Sc2MgRh4In (space group P4/mmm) / r²SCAN / ρ × λ (worst axis): 16.8 ×10⁻¹⁶ Ω m²
GaAuNi (space group No. 63) / r²SCAN / compression modulus: 137 GPa
PuBa2RbBr8 (space group No. 47) / HSE06 / calculated min. direct gap: 3.04 eV
VRhSi (space group Pnma) / r²SCAN / plasma frequency ω_p: 1.99 eV / rms band velocity at the Fermi level: 1.67 ×10⁵ m/s / ρλ: 22.3 ×10⁻¹⁶ Ω m² / min. plasma freq.: 1.60 eV / largest principal value of ω_p: 2.35 eV / ρλ product along the best axis: 16.6 ×10⁻¹⁶ Ω m²
RuCoLa6 (space group No. 148) / r²SCAN / La 5d partial density of states at the Fermi level per eV per La atom: 0.86 / La 4f partial density of states at the Fermi level per eV per La atom: 0.079 / Co 3d partial density of states at the Fermi level per eV per Co atom: 0.30 / Ru 4d partial density of states at the Fermi level per eV per Ru atom: 0.23
MnLiH4P4O14 (space group No. 2) / r2SCAN+U+rVV10 / Bader volume averaged over Li sites: 4.0 Å^3 / Bader volume averaged over Mn sites: 7.8 Å^3 / Bader volume averaged over H sites: 1.2 Å^3 / Bader volume averaged over P sites: 2.8 Å^3 / Bader volume averaged over O sites: 15.8 Å^3
Pa2H2SeS2 (space group No. 166) / r2SCAN+rVV10 / net magnetization: 0.18 T / spin polarization P at the Fermi energy: 100 %
Ba3Si2N2 (space group No. 11) / r2SCAN+rVV10 / ε_2^inter(3 eV): 6.8 / ε_2^inter(5 eV): 5.6
CuAgRb2Cl4 (space group No. 70) / r2SCAN+rVV10 / formation energy from the elements: -1.42 eV/atom
AlIrNb (space group No. 189) / r²SCAN / single-crystal elastic constant C11: 364 GPa / single-crystal elastic constant C12: 197 GPa / single-crystal elastic constant C13: 132 GPa / single-crystal elastic constant C33: 351 GPa / single-crystal elastic constant C44: 99.4 GPa
Au3Ca2As (space group No. 69) / r²SCAN / hyperbolic window width: 0.16 eV / mean ε2 over 800–2500 nm (interband only, no Drude term): 22
MgZnGa (space group P-6m2) / r²SCAN / principal component of the electric field gradient at the magnesium site: 0.18 ×10²¹ V/m² / EFG asymmetry parameter η at the Mg site: 0.00 / absolute value of the nuclear quadrupole coupling constant of magnesium: 0.867 MHz / highest Mg NQR frequency: 0.260 MHz / principal component of the electric field gradient at the zinc site: 6.77 ×10²¹ V/m² / EFG asymmetry parameter η at the Zn site: 0.00
Zr4GaS8 (space group No. 166) / r2SCAN+rVV10 / calculated band gap: 0.00 eV
Pt6LaCa8 (space group No. 148) / r²SCAN / wavelength of the reflectance dip: 570 nm / minimum reflectance of the dip: 28 %
hilgardite-type Ca2B5O9Br / r2SCAN+SOC / valence-band spin splitting: 0.00 meV / conduction-band spin splitting: 0.00 meV
BaInGeF (space group P4/nmm) / r2SCAN+rVV10 / Bader volume averaged over Ba sites: 25.4 Å^3 / Bader volume averaged over In sites: 23.5 Å^3 / Bader volume averaged over Ge sites: 30.8 Å^3 / Bader volume averaged over F sites: 14.9 Å^3
SnTi2Hf3 (space group No. 65) / r²SCAN / Bader volume averaged over Hf sites: 21.1 Å^3 / Bader volume averaged over Ti sites: 15.4 Å^3 / Bader volume averaged over Sn sites: 28.9 Å^3
Au3K3Sb2 (space group No. 166) / r2SCAN+rVV10 / energy offset between the first and second valence bands: 0.00 eV
V2MnSe4 (space group No. 12) / r²SCAN / compression modulus: 65 GPa
RuNa3H7 (space group No. 136) / r²SCAN / in-plane (ab) hole effective mass: 26 m_e / m_h* (∥ c): 48 m_e
GaTi4SbN2 (space group No. 187) / r²SCAN / Ti 3d partial density of states at the Fermi level per eV per Ti atom: 1.28 / Ga 4s partial density of states at the Fermi level per eV per Ga atom: 0.031 / Ga 4p partial density of states at the Fermi level per eV per Ga atom: 0.26 / Sb 5s partial density of states at the Fermi level per eV per Sb atom: 0.030 / Sb 5p partial density of states at the Fermi level per eV per Sb atom: 0.53 / N 2p partial density of states at the Fermi level per eV per N atom: 0.074
RbSm2CuSe4 (space group Cmcm) / r2SCAN+rVV10 / shear modulus μ: 27.4 GPa / modulus of elasticity in tension: 69.5 GPa / negative ratio of transverse to axial strain: 0.27 / density: 5.90 g/cm³ / bulk modulus under hydrostatic loading: 49.9 GPa / elastic anisotropy (universal index): 0.45
InZnAu4 (space group No. 11) / r²SCAN / ε_2^inter(3 eV): 8.3 / ε_2^inter(5 eV): 4.4
AlCo2Ba2F11 (space group No. 145) / r2SCAN+U shifted to the HSE06 gap / refractive index at 589 nm (E ⊥ c): 1.53 / c-axis refractive index at 589 nm: 1.52